ZrMgAg2SeS3 [No. 6] / hybrid DFT (HSE06) / electron effective mass m*: 0.59 m₀
CH7P7O4 [No. 7], +1% biaxial strain in the (100) plane / HSE06+D3 / electron effective mass m*: 2.42 m₀
C20H12Cl2N4O4 [Cc] / rVV10 (remark: doubtful) / electron effective mass m*: 7.62 m₀
Ge6HfSe8 [No. 148] / rev-vdW-DF2 / electron effective mass m*: 0.41 m₀
VAsO5 [P4/nmm], on the lattice of VPO5 / r2SCAN+D3(BJ) (remark: doubtful: two programs disagree under rev-vdW-DF2) / electron effective mass m*: 2.96 m₀
Y2C3N6 [No. 12], -1.2% biaxial strain in the (001) plane / DFT (r2SCAN) / electron effective mass m*: 0.80 m₀
calcium ferrite-type CaAl2O4 / DFT (r2SCAN) / electron effective mass m*: 0.88 m₀
orthorhombic iron disilicide / OFR2 / electron effective mass m*: 6.27 m₀
BiBa2SbO6 [No. 12] / LAK (remark: doubtful) / electron effective mass m*: 0.36 m₀
Al3In3P2As4 [No. 156] / DFT-PBEsol / electron effective mass m*: 0.06 m₀
ordered Hf0.75Zr0.25O2 [No. 115], -2% biaxial strain in the (001) plane / vdW-DF-C09 / electron effective mass m*: 1.08 m₀
Hf2PbSrO6 [No. 44] / AM05 / electron effective mass m*: 0.46 m₀
SnCs2Cl2At2 [No. 139] / SCAN / electron effective mass m*: 0.29 m₀
RbHSe (rubidium hydrogen selenide) [No. 11] / hybrid DFT (HSE06) / electron effective mass m*: 0.35 m₀
RbKAgAs [P21/m] / hybrid DFT (HSE06) / electron effective mass m*: 0.28 m₀
Na2AgCl3 [No. 164] / DFT-PBEsol / electron effective mass m*: 0.37 m₀